LDA run on Mg3GeO4 in Cm (remark: doubtful: it includes the strain energy of another functional's geometry) finished: formation energy from the elements = -2.48 eV per atom
PBE+U run on Eu3MnAg5 in No. 148 finished: volume per atom = 25.4 Å³ per atom